Computed values

With PBEsol0, we obtain for Ge3 S2 Se2 Sn1 (#6) (under uniaxial strain of -1.2% in the [010] direction) a calculated energy band gap of 1.90 eV.
With DFT-PBE, we obtain for SrPbHfTiO6 (I-4) (+2% biaxial strain in the (100) plane) (remark: doubtful) a hole effective mass (harmonic mean over directions) of 1.060 mₑ.
Calculations on Cd1 Cl6 Cs2 Sn1 (#123) with WC (remark: doubtful: the gap is so narrow that the bands may be crossed or inverted) yield a calculated minimum direct band gap of 1.253 eV.
With DFT-r2SCAN, we obtain for cubic WO$_{3}$ (+0.5% equibiaxial strain in (001)) a strain-induced change in total energy of 1.318 meV/atom and a direction-averaged in-plane stress σ$_{ip}$ (positive for tension) of 3.428 GPa.
When Ge0.3Si0.7 (alloy, amorphous) is measured, the optical gap is 1.5 eV (film, hydrogenated amorphous alloy). Calculations on ordered Ge$_{0.3}$Si$_{0.7}$ (#44) (+3% equibiaxial strain in (001)) with revTPSS (remark: doubtful: the gap is so narrow that the bands may be crossed or inverted) yield a calculated energy band gap of 0.06 eV.
With r²SCAN+rVV10, we obtain for Mo1 Nb1 Te8 W2 (#187) an E$_{form}$ of -0.24 eV/atom.
With DFT-PBEsol, we obtain for RhO2 (Fm-3m) a cell volume per atom of 9.5 A^3/atom.
Calculations on Cl1 Cs1 F1 Rb1 (#99) with SevenNet-l3i5 (machine-learned potential) yield an E$_{form}$ of -2.29 eV/atom.
Experimentally, BaO2 (I4/mmm) has a = 5.351 Å (tetragonal) and a density of 5.43 g/cm³ (tetragonal). Calculations on tetragonal BaO$_{2}$ with DFT-PBEsol yield an a-axis lattice constant of 3.805 Å, a cell parameter along the c axis of 6.820 Å, a mass density of 5.696 g/cm^3, an average nearest-neighbour interatomic distance of 1.878 Å, a minimum first-shell distance around Ba of 2.669 Å and a longest center-to-vertex distance in the Ba coordination polyhedron of 2.791 Å.
Calculations on YScN2 (P4/mmm) (-0.8% uniaxial strain along [110]) with optB86b-vdW yield a cell volume per atom of 13.0 A^3/atom.
Measurements on unstrained MgO (Fm-3m) find a density of 3.58 g/cm³ (Irtran 5). With DFT-PBE, we obtain for B4 MgO (-2% equibiaxial strain in (10-10)) a cell parameter along the c axis of 5.011 Å, a mass density of 2.815 g/cm^3, an average nearest-neighbour interatomic distance of 1.977 Å, a minimum first-shell distance around O of 1.977 Å, a longest center-to-vertex distance in the O coordination polyhedron of 1.996 Å and an out-of-plane strain normal to (10-10) of 1.952 %.
Calculations on C2 Ge1 Si2 Sn1 (#8) (-0.75% equibiaxial strain in (100)) with DFT-PBE yield a cell volume per atom of 15.3 A^3/atom.